Within rev-vdW-DF2//r²SCAN+rVV10, the reaction O-H* + WCl5 → O-WCl4* + HCl (first ligand exchange) on SiO₂(101) surface (α-cristobalite) bearing 4.9 OH/nm² as single silanols (1.63 nm² supercell) (remark: r2SCAN+rVV10 missed its lab check on barriers; a higher saddle may lie on the way; no saddle was found) is found to have an Ea (relative to the path's starting point) of 0.54 eV and an overall barrier height, largest energy difference between any state and a later, higher one, counting desorption of 0.54 eV. Within r²SCAN+rVV10, the reaction H(g) + Cl* → HCl(g) (abstraction by a radical) at a surface Si atom on Cl-covered Si(001)-2×1, strained by −1.5% in its plane (2.29 nm² cell) (remark: this method missed its lab check on barriers) is found to have an activation energy with respect to the adsorbed reactant of 0.23 eV, a transition state energy with respect to the isolated reactants of 0.18 eV, a reverse activation energy from the adsorbed products of 0.77 eV and an overall barrier height, largest energy difference between any state and a later, higher one, counting desorption of 0.23 eV.